Computed values

wurtzite Ga0.75Sc0.25N with Al on 8.33% of the cation sites, stress-free, one quasi-random Ga32Sc12Al4N48 cell, uniform polarization reversal through the layered hexagonal structure / HSE06 on r²SCAN+rVV10 geometries / calculated band gap (at the transition state) 2.90 eV
wurtzite CuI, 180° domain wall, (11-20) wall plane, armchair-type inversion domain boundary (IDB) / r²SCAN+rVV10 (remark: not checked against measurements; small changes of the gap are unreliable) / calculated band gap (of a single domain, on the supercell's k-mesh) 1.73 eV / calculated band gap (with the walls, on the supercell's k-mesh) 1.69 eV / ΔEv (relative to single domain) -0.05 eV / conduction band edge relative to a single domain's -0.09 eV
layered hexagonal (held flat) GaN with Zn on 16.7% of the cation sites and Ti on 16.7% of the cation sites, stress-free, one quasi-random Ga32Zn8Ti8N48 cell / HSE06 on r²SCAN+rVV10 geometries (remark: this method missed its lab check) / calculated band gap (counting any defect levels) 1.94 eV
TiO2 (rutile), C2 structure, (100) film constrained to the MoO2 lattice / DD-PBE0 on r²SCAN+rVV10 geometries (remark: not checked against measurements) / calculated band gap 3.34 eV
polar Pca2₁ ZrO2 containing Ba on 3.12% of cation sites together with compensating O-site vacancies on 1.56% of O sites, film orientation (001), +2% biaxial strain, Zr31BaO63 simulation cell, one quasi-random structure / HSE06 on r²SCAN+rVV10 geometries (remark: not checked against measurements) / calculated band gap (counting any defect levels) 5.14 eV
antipolar orthorhombic (Pbca) HfO2 with Ba on 3.12% of the cation sites and compensating vacancies on 1.56% of the O sites, clamped to the polar phase's (111) plane at -3% biaxial strain, in its own lowest orientation, one quasi-random Hf31BaO63 cell / r²SCAN+rVV10 (remark: not checked against measurements) / calculated band gap (counting any defect levels) 4.62 eV
polar Pca2₁ Hf0.5Zr0.5O2 containing Sm on 12.5% of cation sites together with compensating O-site vacancies on 3.12% of O sites, cell and ions relaxed to zero stress, single Hf14Zr14Sm4O62 SQS cell / PBEsol (remark: not checked against measurements; the polar phase is strongly distorted; 4f levels left out) / calculated band gap (counting any defect levels) 3.69 eV
Al–Gd co-doped polar o-phase ZrO2 (Pca2_1) with Al on 6.25% and Gd on 6.25% of cation sites, compensated by vacancies on 3.12% of O sites, cell and ions relaxed to zero stress, single Zr28Al2Gd2O62 SQS cell / r²SCAN+rVV10 (remark: not checked against measurements; a more distorted form of the stress-free polar phase is lower; 4f levels left out) / calculated band gap (counting any defect levels) 3.79 eV
antipolar orthorhombic (Pbca) Hf0.5Zr0.5O2 doped with 3.12 cat.% Mg, charge-compensated by oxygen vacancies on 1.56% of the O sites, epitaxial constraint: polar phase (001), biaxial strain 0%, orientation of lowest energy for this phase, 1 SQS, Zr16Hf15MgO63 / HSE06 on r²SCAN+rVV10 geometries (remark: not checked against measurements) / calculated band gap (counting any defect levels) 5.42 eV
antipolar Pbca-HfO2 with 3.12% of the host cations replaced by gadolinium and 3.12% by niobium, cell and ions relaxed to zero stress, single Hf30GdNbO64 SQS cell / HSE06 on r²SCAN+rVV10 geometries (remark: not checked against measurements; 4f levels left out) / calculated band gap (counting any defect levels) 4.74 eV
SrZrO3 (perovskite, 8 f.u. cell, 2 Ca in place of Sr), P21/m, one SQS, σij = 0 / HSE06 on r²SCAN+rVV10 geometries (remark: not checked against measurements) / calculated band gap 5.43 eV
zinc blende GaN with In on 33.3% of the cation sites, stress-free, one quasi-random Ga32In16N48 cell / HSE06 on r²SCAN+rVV10 geometries (remark: this method missed its lab check) / calculated band gap (counting any defect levels) 1.93 eV